Computed values

r2SCAN+rVV10 predicts that a Mo atom (bonded to 4 N, and to 2 Mo of the surface) of intact adsorbed Mo(NtBu)2(NMe2)2 on clean (110) surface of molybdenum (θ = 0.65 nm⁻²) (remark: at best metastable, as a reacted form is lower) has a Mo-N bond length (min) of 2.07 Å, a distance from Mo to its farthest bonded N neighbor of 2.19 Å, a bond distance r(Mo–Mo) to the surface of 2.65 Å and a height z (z = 0 at the top heavy atom of the adsorbate-free surface) of 2.2 Å.